Calculated properties

Calculations on Ga₂CuRh₄Mn (space group No. 123) with PBEsol+DMFT (remark: not the ground state) yield a largest long-lived d-shell local moment in the paramagnetic state of 3.860 μ_B and a largest instantaneous d-electron local moment of 3.983 μ_B.
With DFT-r2SCAN, we obtain for the (1 1 0) surface of Al₂CuCo₃ (space group No. 99) (d_slab = 5.9 Å) a theoretical electronic band gap of 0.00 eV.
With DFT-PBEsol, we obtain for a neutral Pt vacancy in MgScRhPt (space group F-43m) (32-atom cell) an electronic density of states near the Fermi level (within about 0.4 eV) of 0.451 states/eV per atom.
Calculations on Ga₂PdY₃Mg₃ (space group No. 157) with LAK yield an electronic density of states near the Fermi level (within about 0.4 eV) of 0.659 states/eV per atom.
Calculations on ordered Ga₂P₀.₅Sb₀.₅Bi (space group No. 111) with PET-OMat-S (machine-learned potential) yield a GH of 24.95 GPa, a Young's modulus (Voigt–Reuss–Hill average) of 62.91 GPa, a Γ-point frequency of the computational cell's topmost phonon branch of 277.3 cm⁻¹, a mixing energy relative to Ga₄PBi₃ and Ga₄PSb₃ in the P4̄3m structure of 4.618 meV/atom, a Poisson's ratio from the Hill-averaged bulk and shear moduli of 0.261 and a polycrystalline longitudinal sound velocity of 3.576 km/s.
Calculations on O substituting for P (site 5 of 5) in Ga5Al3P5As3 (space group Pm) (1 in 10) with DFT-HSE06 yield a theoretical widest DOS gap near the Fermi level EF of 0.359 eV, a theoretical energy gap between occupied and unoccupied states of 0.359 eV, a total magnetization of the cell of 1 μ_B and a maximum site-projected spin moment of 0.268 μ_B.
Calculations on V₂NbS₆ (space group No. 8) with DFT-PBEsol (remark: doubtful: it includes the strain energy of another functional's geometry) yield an E_f of -1.05 eV/atom.
With DFT-PBEsol, we obtain for the (1 0 0) surface of Ni₄Pd₄Pt (space group No. 139) (d_slab = 8.0 Å) a mean nearest-neighbour distance of 2.498 Å, a z_max − z_min of the slab's atomic positions of 6.699 Å and a shortest nearest-neighbor distance of 2.433 Å.
Calculations on Zn₂Au₄YMg (space group No. 166) with DFT-r2SCAN yield a lattice parameter along the a axis of 4.487 Å and a unit-cell edge length c of 25.24 Å.
With HISS, we obtain for the (1 1 0) surface of SnZnCoRh (space group No. 216) (d_slab = 6.4 Å) (remark: doubtful: it includes the strain energy of another functional's geometry) a specific surface energy of 1.19 J/m^2.
With PBEsol+D3, we obtain for TlSe-type In₀.₅Ga₀.₅Se an electronic density of states near the Fermi level (within about 0.2 eV) of 0.115 states/eV per atom.
Calculations on AgCuMg₂K₂Se₄ (space group No. 2) with PET-OMat-S (machine-learned potential) yield a cell volume per atom of 28.0 Å³/atom.
With TM, we obtain for La_Ca in MgCaBa (space group No. 12) (on 1 of 12 sublattice sites) an electronic density of states near the Fermi level (within about 0.4 eV) of 1.290 states/eV per atom.
Calculations on V_Si⁰ (next to 3 Hf, 1 Si and 5 Ta) in Ta₃Hf₂Si₄ (space group No. 14) (36-atom supercell) with DFT-PBEsol yield an electronic density of states near the Fermi level (within about 0.4 eV) of 0.309 states/eV per atom.
Calculations on the (100) surface of TaCoNi2 (space group I-4m2) (7.2 Å film) with DFT-PBEsol yield an electronic density of states near the Fermi level (within about 0.2 eV) of 1.140 states/eV per atom.
Calculations on a sheet of Mo2ReSSe5 (space group Cm) (1 layer) with r²SCAN+D3(BJ) (remark: doubtful) yield a WF of 4.20 eV.
With rVV10, we obtain for a sheet of SbSe2 (space group R-3m) (1 layer) a theoretical electronic band gap of 0.00 eV.
With DFT-r2SCAN, we obtain for Ag_Cd (site 1 of 3) in Hg₂Cd₃MgTe₆ (space group No. 156) (on 1 of 9 sublattice sites) a lattice parameter along the a axis of 4.606 Å, a unit-cell edge length c of 22.77 Å, a ⟨dNN⟩ (dopant site, 4-fold coordination) of 2.779 Å and a change in average atomic volume of -0.735 %.
Calculations on the (112̄0) surface of In₄CuPt₂ (space group No. 166) (d_slab = 8.6 Å) with DFT (LDA) yield a WF of 4.44 eV.
Calculations on the (112̄0) surface of NiMg₂Si (space group No. 194) (d_slab = 6.1 Å) with DFT (LDA) (remark: doubtful) yield an electronic density of states near the Fermi level (within about 0.2 eV) of 0.417 states/eV per atom.
Calculations on Nb₅S₄ (space group No. 87) with PET-MAD-S 1.6 (machine-learned potential) yield a GH of 63.38 GPa, a Young's modulus (Voigt–Reuss–Hill average) of 163.4 GPa, an elastic stiffness coefficient c11 of 181.0 GPa, an elastic stiffness coefficient c12 of 115.8 GPa, an elastic stiffness coefficient c13 of 83.23 GPa and an elastic stiffness coefficient c33 of 236.9 GPa.
Calculations on a (101)-cut slab of ZnRh₅ (~10 Å thick ({331} of the parent cubic lattice), outermost Rh replaced by Co) with DFT-r2SCAN (remark: doubtful) yield a WF of 4.38 eV.
Calculations on the (1 1 0) surface of PdRu₃Zr₂Si₃ (space group No. 38) (d_slab = 5.3 Å) with DFT-PBEsol yield a theoretical electronic band gap of 0.00 eV.
Calculations on the (0 1 0) surface of Pt₃La₃Ge (space group No. 2) (d_slab = 10.9 Å) with HISS yield a WF of 2.63 eV.